First-principles data

In3GaTeSe3 (space group Pm) by PBE0@PBE -> computed band gap 1.52 eV
TiSi2O6 (space group C2), -3% (001) biaxial strain, out-of-plane dimension fixed by HSE06 -> computed band gap 6.09 eV
fluorite calcium difluoride by GW (G0W0 from PBE) -> computed band gap 10.32 eV; vs measured: band gap 12.0 eV (approximate value)
La2In (space group P6_3/mmc) by rSCAN -> computed band gap 0.00 eV